PbSnTe₂ (space group P4/mmm) by r²SCAN+rVV10 (remark: doubtful: it includes the strain energy of another functional's geometry) => energy of mixing from PbTe and SnTe in the Fm-3m structure 7.715 meV/atom